Simulation summary

wurtzite AlSb
functional: PBEsol
modulus of rigidity (Hill average): 28.00 GPa
Hill-averaged Young's modulus: 71.60 GPa
total-energy difference E − E_I-4m2: -159.3 meV per atom
expt.: AlSb (F-43m): Young's modulus 83 GPa (polycrystal, 298 K); AlSb (zincblende, F-43m): shear modulus 31.1 GPa (isotropic polycrystal average)

Mn2FeNi9 (Cmmm), +2% biaxial strain in the (001) plane
functional: PBEsol
total magnetic moment per atom: 1.24 μB/atom

tetragonal CaHgSn2 intermetallic (P4/mmm, tetragonal)
functional: optB88-vdW
electronic DOS in a window of about ±0.2 eV centered on the Fermi energy: 0.476 states/eV per atom

KLaTiO4 (P4/nmm), +1.6% biaxial strain in the (001) plane
functional: LDA
remark: doubtful
directional harmonic mean hole mass ⟨1/m_h*⟩⁻¹: 4.998 m0

trigonal hafnium tantalum vanadium nitride HfTaV4N6 (P3m1, trigonal), -2.4% biaxial strain in the (10-10) plane, other dimensions held
functional: r2SCAN
remark: doubtful
strain energy: 26.62 meV per atom

cubic MoCo2Al intermetallic (Fm-3m, cubic)
functional: MACE-MPA-0 (machine-learned potential)
ΔE_f: -0.21 eV atom⁻¹

tetragonal rubidium copper titanium nitride RbCuTiN2 (P-4m2, tetragonal), -3% uniaxial strain along [100]
functional: PBEsol
calculated direct band gap: 1.108 eV

WMoAl10 (P312)
functional: EAM (force field)
modulus of rigidity (Hill average): 20.64 GPa
Hill-averaged Young's modulus: 56.32 GPa
elastic tensor component C11: 106.8 GPa
elastic tensor component C12: 60.80 GPa
elastic tensor component C13: 45.21 GPa
elastic tensor component C33: 106.8 GPa

orthorhombic tungsten molybdenum telluride WMo3Te8 (Pmm2, orthorhombic), +2% uniaxial strain along [001]
functional: HSE06@PBE
calculated direct band gap: 1.277 eV

chalcopyrite LiInTe2
functional: PBE+D3
mean atomic volume: 32.9 Å³/atom

tetragonal titanium niobium nitride TiNb2N3 (I4/mmm, tetragonal)
functional: PBE
calculated band gap E_g: 0.00 eV

MoSSe, atomically thin sheet, +2% biaxial strain in its plane
functional: PBE+SOC
calculated direct band gap: 1.281 eV